First-principles data

| compound | system | functional | highest harmonic wavenumber [cm-1] |
|---|---|---|---|
| aqueous [Y(C6H5O2)(H2O)6]²⁺ | dodecahedral, singlet, ligand bound by 1 phenolic O and 1 phenolic OH, protonated at coordinated phenolic O; ligand, in any protonation state: catecholate | B3LYP-D4/C-PCM with no outer waters | 3841 |
| aqueous [TiO(H3SiO4)2(OH)2]²⁻ | distorted square pyramidal, singlet, ligand bound by 2 O, protonated at O ×6; ligand, in any protonation state: silicate | B3LYP-D4/C-PCM with no outer waters | 3827 |
| [Ge(C6H4NO2)(OH)3(H2O)] species in an aqueous medium | distorted octahedral, singlet, ligand bound by 1 carboxyl O and 1 ring N; ligand, in any protonation state: picolinate | B3LYP-D4/C-PCM with no outer waters | 3816 |
| aqueous [As(C2O4)2(OH)2]⁻ | octahedral, singlet, ligand bound by 4 carboxyl O; ligand, in any protonation state: oxalate | B3LYP-D4/C-PCM with no outer waters | 3752 |